1. NbTiC in P-3m1, no. 164, 4/4 SL: r2SCAN average volume per atom 14 Å³/atom
2. NiCoPt6Fe4 in P4/mmm, no. 123, 2/2 SL: HSE06 (remark: doubtful: it includes the strain energy of another functional's geometry) ΔH_f -0.5 eV/atom
3. MoNi3Pd4 in P-4m2: PBEsol ΔH_f 0.0 eV/atom
4. Rh2Ca2SiGeN2 in P4mm, no. 99, 1/1 SL: HSE06 calculated electronic band gap 0.0 eV
5. GaInP2 in Cmmm, no. 65, 3/3 SL: r2SCAN average volume per atom 24 Å³/atom
6. Pb2Co3Ba in P6/mmm, no. 191: PBEsol Θ_D (elastic) 266.2 K
7. Zn4CuBa2Ge3 in P-4m2, no. 115: r2SCAN average volume per atom 21 Å³/atom
8. chalcopyrite MgSiP2: PBEsol+D3(BJ) (remark: doubtful: it includes the strain energy of another functional's geometry) ΔH_f -0.4 eV/atom